DFT results

DD-RSH-CAM run on GaAs (gallium arsenide), yttrium-for-gallium substitution (remark: this charge state isn't settled) finished: distance from the Y atom to its nearest neighbour, As (charge +2) = 2.76 Å, displacement of the Y atom from the lattice site (charge +2) = 1.08 Å, distance from the Y atom to its nearest neighbour, As (charge +1) = 2.69 Å, displacement of the Y atom from the lattice site (charge +1) = 0.71 Å